* exit-channel complex of the gas-phase HfI4 + Ga(CH3)3 → Hf(CH3)I3 + Ga(CH3)2I ligand exchange, 2S+1 = 1: ωB97X-D3(BJ) Ga-I distance (bond that the reaction forms) 2.67 Å, Ga-I Mayer bond order (bond that the reaction forms) 0.54